Simulation summary

formula; symmetry; case; functional; remark; result
alpha-FeSi2; -; Ag at the Si position (Ag_Si), 1 in every 16 substituted; PET-MAD-S 1.6 (machine-learned potential); -; substitution energy E_sub 1.34 eV
GeN8Si5; No. 82; neutral N vacancy (V_N) (next to 3 Si), calculated in a cell of 28 atoms; PBEsol; -; "total spin moment ms of the cell 1 μ_B; maximum spin magnetic moment on a single atom 0.078 μ_B"
SZn2Zr4; No. 12; (010)-oriented surface, t_film = 9.4 Å; r2SCAN; -; "mean NN distance 2.511 Å; distance between the top and bottom atomic planes of the slab 7.969 Å; minimum interatomic distance 2.441 Å"
CdCl6CrTl; No. 149; neutral Cl self-interstitial (Cl_i), 27-site supercell, all Δμ = 0 relative to the elemental phases; PBEsol; doubtful: the cell, or its vacuum, may be too small for this result; formation enthalpy 0.54 eV
LuO2; No. 12; (010)-oriented surface, t_film = 7.1 Å; optB88-vdW; -; ionisation energy 4.49 eV
HfO4Ti; No. 30; neutral Hf vacancy (V_Hf), calculated in a cell of 24 atoms; HISS; -; "calculated energy of the lowest unoccupied state relative to the highest occupied state 2.109 eV; total spin moment ms of the cell 4 μ_B; maximum spin magnetic moment on a single atom 0.788 μ_B"
IrMgRhTi; No. 216; Pt at the Rh position (Pt_Rh), 1 in every 8 substituted; r²SCAN+SOC; -; electronic density of states near the Fermi level (within about 0.4 eV) 0.384 states/eV per atom
Au2CuZn4; R-3m; neutral Zn vacancy (13-fold site), 28-atom cell, from the pure elements; r2SCAN; -; formation enthalpy 0.84 eV
Mo8W; No. 139; (101)-oriented surface, t_film = 8.9 Å; HISS; doubtful: it includes the strain energy of another functional's geometry; E_surf 3.92 J/m²
CaCdRb4Sn2; No. 12; -; r2SCAN; -; "average distance between Cd and its 2 nearest neighbours 2.796 Å; average distance between Ca and its 2 nearest neighbours 3.109 Å"
InSn3; No. 194; (0001)-oriented surface, t_film = 8.2 Å; HSE06; -; calculated energy gap 0.00 eV
Ga4S2SeTe; No. 6; freestanding sheet, thickness of 2 layers; HISS; doubtful; E_vac − E_CBM 3.47 eV
Co4PdNi; P-6m2; -; r2SCAN; -; magnetic moment 1.40 μB/atom
AsSr; No. 187; Pb at the As position (Pb_As), with 4.17% lead; HSE06; -; "calculated maximum bandgap in the neighbourhood of the Fermi energy 0.241 eV; calculated energy of the lowest unoccupied state relative to the highest occupied state 0.000 eV"
CaLa2Mg; No. 123; (110)-oriented surface, t_film = 11.3 Å; HSE03+SOC; -; electronic density of states near the Fermi level (within about 0.2 eV) 0.972 states/eV per atom
AcAsAuH; No. 156; Mg at the Au position (Mg_Au), 1 in every 8 substituted; MS0; doubtful: it includes the strain energy of another functional's geometry; substitution energy E_sub -0.03 eV